Simulation summary

compound; case; functional; remark; ΔEB(In 3d) with respect to the pristine-film In average [eV]
a-InGaZnO4 obtained at a quenching rate of 270 K ps⁻¹; "In atom (with a share of the trapped electrons; neighbours O at 2.09, 2.10 and 2.15 Å; nearest metal In at 2.68 Å; 1.49 Å from the defect) at an O vacancy (charge 0; the missing O was bonded to 3 In and 1 Ga; nearest metals In at 1.5 Å, In at 2.1 Å, In at 2.4 Å, Ga at 2.8 Å and In at 3.7 Å)"; r2SCAN ΔSCF; "not checked against measurements; a learned potential made the glass"; 0.26